With DFT-PBEsol, we obtain for the (110) face of Cd2OS (Cmc2_1) (3.5 Å thick) a computed energy band gap of 1.83 eV. Calculations on the (001) face of SrZnGa2 (Cmcm) (10.1 Å thick) with hybrid DFT (HSE06) yield a computed energy band gap of 0.00 eV. Calculations on Li4Sr4As3P (Pm) with B3LYP yield a computed energy band gap of 2.25 eV. With HSEsol, we obtain for the (110) face of CrMnAl2 (P4mm) (8.2 Å thick) a computed energy band gap of 0.00 eV. Calculations on the (100) face of CaMgIn (P4/nmm) (13.3 Å thick) with hybrid DFT (HSE06) yield a computed energy band gap of 0.00 eV. Calculations on NdAgSn (P6_3mc) with DFT (r2SCAN) yield a computed energy band gap of 0.00 eV. With hybrid DFT (HSE06), we obtain for a (10-10) film of MgIn2As2 (about 10 Å thick (on the ordered crystal's own axes), with Al for the outermost In) a computed energy band gap of 0.00 eV. With hybrid DFT (HSE06), we obtain for the (110) face of Sc2AsSb (P4/mmm) (11.2 Å thick) (remark: doubtful) a computed energy band gap of 0.34 eV. With HSE12, we obtain for the (001) surface of BaSn2O3 (Imma) (15.4 Å film) a computed energy band gap of 1.84 eV. With hybrid DFT (HSE06), we obtain for the (100) face of IrPt3 (P4/nmm) (5.5 Å thick) a computed energy band gap of 0.00 eV. With HSE03, we obtain for Ca2MgO3 (Immm) a computed energy band gap of 5.62 eV. Calculations on CdAl4As4Se (R3m) with hybrid DFT (HSE06) yield a computed energy band gap of 2.24 eV. Calculations on Ag2HgGeSOTe2 (P1) with HSE12 yield a computed energy band gap of 0.56 eV. With HSE12, we obtain for the (010) face of Zn3In (Cmcm) (12.6 Å thick) a computed energy band gap of 0.00 eV. Calculations on the (100) face of CaPtAl (Pnma) (7.1 Å thick) with WC yield a computed energy band gap of 0.00 eV. With hybrid DFT (HSE06), we obtain for the (010) face of Ge2SeTe (Cm) (10.1 Å thick) a computed energy band gap of 1.09 eV.